First-principles data

ZnO(10-10) (wurtzite), fluorinated, 11.9 F per square nanometre, Cl atom (bonded to Mo) of intact adsorbed MoO2Cl2, surface concentration Γ = 0.75 nm⁻²; r2SCAN+rVV10 (remark: the surface is metastable, as it has a lower form; partly dissociated, with a bond stretched by over 18%; at best metastable, as a reacted form is lower; a bond of the surface opens); d(Cl–Mo) 2.27 Å; height above the topmost non-hydrogen atom of the adsorbate-free surface 2.2 Å